Task: estimate the r²SCAN result for S5Sm2Th [Pnma].
Answer: single-axis rms displacement u_rms (Sm, 0 K) 0.036 angstrom, single-axis rms displacement u_rms (Th, 0 K) 0.030 angstrom and single-axis rms displacement u_rms (S, 0 K) 0.051 angstrom

Q: What does r²SCAN give for Mg3MoN4 [Pmn21]?
A: The highest polar LO phonon frequency is 882 1/cm.

Task: estimate the r²SCAN result for Li2Si2O5 (LS2) [Ccc2].
Answer: average frequency weighted by the Li partial VDOS 426 1/cm, average frequency weighted by the Si partial VDOS 599 1/cm and average frequency weighted by the O partial VDOS 519 1/cm

Q: What does r²SCAN give for double perovskite Ba2MgO6Te?
A: The frequency of the strongest Raman-active phonon is 717 1/cm, the percentage share of the strongest Raman line in the spectrum's area is 67, the Raman scattering efficiency S of the strongest mode is 270 ×10⁻⁹ per cm per sr, the Raman efficiency (total) is 410 ×10⁻⁹ per cm per sr and the average electronic dielectric constant is 3.75.

Task: estimate the r²SCAN result for wurtzite-stannite Ag2S4SiZn.
Answer: average frequency weighted by the Ag partial VDOS 70 1/cm, average frequency weighted by the Zn partial VDOS 138 1/cm, average frequency weighted by the Si partial VDOS 382 1/cm and average frequency weighted by the S partial VDOS 266 1/cm

Task: estimate the r²SCAN result for Cu2S3SeSnZn [P1].
Answer: average frequency weighted by the Cu partial VDOS 114 1/cm, average frequency weighted by the Zn partial VDOS 144 1/cm, average frequency weighted by the Sn partial VDOS 140 1/cm, average frequency weighted by the Se partial VDOS 159 1/cm and average frequency weighted by the S partial VDOS 265 1/cm

Q: What does r²SCAN+rVV10 give for BaInAlTe4 [P4/nbm]?
A: The volume is 37 Å³ per atom.

Task: estimate the HSE06+SOC result for Ba3SrSi2 [Pmc21].
Answer: undoped thermopower S at 300 K with relaxation time inversely proportional to the DOS -497 uV/K, undoped thermopower S at 600 K with relaxation time inversely proportional to the DOS -344 uV/K and undoped thermopower S at 900 K with relaxation time inversely proportional to the DOS -284 uV/K